Calculated properties

At the r²SCAN level, tetragonal copper magnesium tin sulfide (I-42m) shows a ΔE(VB1–VB2) of 0.00 eV. According to r²SCAN+rVV10, orthorhombic Tl2CdInCl5 (Immm) has an effective mass of electrons of 0.63 m_e. According to r²SCAN, monoclinic SrPt(PO4)2 (C2/m) has an elastic tensor component C46 of -23.1 GPa. At the r²SCAN shifted to the HSE06 gap level, tetragonal HfTiSnO6 (P42nm) shows an E_onset (direct absorption, α = 1/μm) of 4.47 eV, a calculated onset–gap separation (E_onset − E_gap) of 0.76 eV, an E_onset (direct absorption, α = 10/μm) of 4.92 eV, an absorption coefficient at 589 nm from direct transitions of 0.00 per μm and a theoretical maximum power conversion efficiency of a 0.5 μm thick solar cell from direct absorption of 0.0 %. At the r²SCAN level, monoclinic ScMg2Au6 (C2/c) shows an unscreened plasma frequency of 4.08 eV, a vF,rms of 5.60 ×10⁵ m/s, an electrical resistivity times electron MFP of 18.0 ×10⁻¹⁶ Ω m², a min. plasma freq. of 3.61 eV, a ħω_p (max) of 4.37 eV and a figure of merit ρλ along the optimal transport axis of 15.2 ×10⁻¹⁶ Ω m². According to r²SCAN, rhombohedral Y2Zn2Te (R-3m) has an Y-4d N(EF) per eV per Y atom of 1.35, a Zn-3d N(EF) per eV per Zn atom of 0.017, a Te-5s N(EF) per eV per Te atom of 0.008 and a Te-5p N(EF) per eV per Te atom of 0.084. At the r²SCAN level, trigonal YMgPt2Zn2 (P-3m1) shows a ρλ product along the least favorable axis of 24.2 ×10⁻¹⁶ Ω m². According to r²SCAN, monoclinic Cu2Au8Sn (C2/m) has a Cu-3d N(EF) per eV per Cu atom of 0.10, an Au-5d N(EF) per eV per Au atom of 0.073, a Sn-5s N(EF) per eV per Sn atom of 0.099 and a Sn-5p N(EF) per eV per Sn atom of 0.45. According to r²SCAN, hexagonal Ti4AuInN2 (P-6m2) has an unscreened plasma frequency of 3.25 eV, a vF,rms of 3.25 ×10⁵ m/s, an electrical resistivity times electron MFP of 16.6 ×10⁻¹⁶ Ω m², a min. plasma freq. of 2.56 eV, a ħω_p (max) of 3.55 eV and a figure of merit ρλ along the optimal transport axis of 13.4 ×10⁻¹⁶ Ω m². According to r²SCAN, tetragonal SrRuIrP2 (I-4m2) has a Sr-4d N(EF) per eV per Sr atom of 0.34, a Ru-4d N(EF) per eV per Ru atom of 0.32, an Ir-5d N(EF) per eV per Ir atom of 0.20 and a P-3p N(EF) per eV per P atom of 0.19. According to r²SCAN+rVV10 shifted to the HSE06 gap, Na2In2Se3S (C2) has a calculated onset–gap separation (E_onset − E_gap) of 0.10 eV, an E_onset (direct absorption, α = 10/μm) of 3.53 eV, an absorption coefficient at 589 nm from direct transitions of 0.00 per μm and a theoretical maximum power conversion efficiency of a 0.5 μm thick solar cell from direct absorption of 10.1 %. According to HSE, Ba2CuO2Br (R-3m) has a calculated Eg^dir of 3.82 eV and a calculated Eg^SOC of 3.81 eV. According to r²SCAN+rVV10 shifted to the HSE06 gap, C12H14Cl2N2O2 (C2/c) has a RI (long-wavelength limit) of 1.71, an electronic dielectric constant of 2.92, a refractive index n (λ = 589 nm) of 1.74, an optical anisotropy Δn in the long-wavelength limit of 0.261, a double refraction for 589 nm light of 0.292 and a νd of 32. At the r²SCAN+rVV10 level, tetragonal LaCoSn2Bi (P4/mmm) shows an occupation n_6p per Bi atom of 3.4 and an EF-referenced center of mass of the occupied Bi 6p partial DOS of -2.27 eV. At the r²SCAN+rVV10 level, trigonal CsCaYBr6 (P-31c) shows a hole effective mass in the ab plane of 4.7 m_e and a hole eff. mass (c direction) of 10 m_e. According to r²SCAN, Ba4CaMg5 (P4/mmm) (remark: metallic, and in good metals electrons carry most of the heat) has a B/G of 1.51, a P-wave velocity VP of 3.37 km/s, a sound velocity vT (shear mode) of 2.00 km/s, an average sound velocity of 2.21 km/s, a ΘD of 193 K and a lower limit of lattice thermal conductivity of 0.35 W/m·K. According to r²SCAN with spin–orbit coupling, Lu3BiO3 (C2/m) has a VB spin splitting of 0.00 meV, a k-linear spin-splitting coefficient of the valence band of 0.00 eV Å, a magnitude of the conduction-band spin splitting of 0.00 meV and a spin-splitting parameter α of the conduction band of 0.00 eV Å. According to r²SCAN, orthorhombic Hf4Fe3Ni (Pmmm) has an unscreened plasma frequency of 4.36 eV, a vF,rms of 4.93 ×10⁵ m/s, an electrical resistivity times electron MFP of 13.2 ×10⁻¹⁶ Ω m², a min. plasma freq. of 3.91 eV, a ħω_p (max) of 4.76 eV and a figure of merit ρλ along the optimal transport axis of 10.9 ×10⁻¹⁶ Ω m². According to r²SCAN+rVV10, monoclinic YCuSnTe3 (P21/m) has an effective hole mass parallel to b of 0.42 m_e, an effective hole mass 5° away from the [101] direction of 2.1 m_e and an effective hole mass 2° away from the [10−1] direction of 2.7 m_e. At the r²SCAN level, omeiite (OsAs2) shows an electron effective mass along a of 0.61 m_e, a c-axis electron effective mass of 0.65 m_e and an electron effective mass along the b axis of 1.4 m_e. At the r²SCAN level, orthorhombic lithium ozonide (Imm2) shows a B/G of 1.68, a P-wave velocity VP of 5.83 km/s, a sound velocity vT (shear mode) of 3.36 km/s, an average sound velocity of 3.73 km/s, a ΘD of 520 K and a lower limit of lattice thermal conductivity of 1.5 W/m·K. According to r²SCAN, orthorhombic LaNi2Al2 (Fddd) has an electronic density of states at the Fermi level N(EF) of 0.63 per eV per atom. According to r²SCAN+rVV10, rhombohedral Sr3CaY3Te8 (R-3m) has a magnitude of CQ(Ca) of 0.071 MHz, a highest ν_NQR(Ca) of 0.015 MHz, a Vzz(Y) of 2.47 ×10²¹ V/m² and an asymmetry parameter η of the Y EFG tensor of 0.32. According to r²SCAN, hexagonal Ba2Zn6Ga3 (P-62m) has a spectral reflectance R(λ) at 450 nm of 50 %, a spectral reflectance R(λ) at 550 nm of 57 %, a spectral reflectance R(λ) at 633 nm of 61 % and a spectral reflectance R(λ) at 650 nm of 60 %.